## Mg4TeSe3 (Pmn21), temperature: 900, bands: hse06, carriers: electrons, doping: 19
phonons at Γ and the response to a field (r2SCAN+rVV10) results
zero-frequency dielectric constant ε(0) given to AMSET: 6.9
effective polar optical phonon energy: 41 meV

## GaAlAsP (R3m)
HSE results
HSE06 BTE lattice thermal conductivity κL in the best-conducting direction at room temperature: 53.05 W/m-K

## titanium niobium indium carbide Ti₃NbIn₂C₂ (P3m1)
r²SCAN results
bulk elastic modulus: 148 GPa

## europium tin iodide EuSnI₄ (P2/m)
r²SCAN results
theoretical Eg: 0.7 eV

## lithium gallium sulfide (Pna2₁)
r2SCAN+rVV10 results
maximum directional lattice thermal conductivity at room temperature from the Boltzmann transport equation with r2SCAN: 13.11 W/m-K

## YSb₃Te₆ (P2₁/m)
r2SCAN+rVV10 results
volumetric mass density: 6.08 g cm⁻³
energy above the lowest-energy combination of other phases: 33 meV atom⁻¹
cohesive energy Ec: 3.26 eV atom⁻¹

## barium bismuth oxide Ba₅Bi₂O₂ (Cc)
HSE results
theoretical Eg (direct): 1.46 eV

## germanium(IV) selenide (Fdd2), start: r²SCAN, carriers: electrons
G₀W₀@r2SCAN, with spin-orbit coupling where it matters, at 300 K results
conduction-band density of states mass from G₀W₀: 2.33 m_e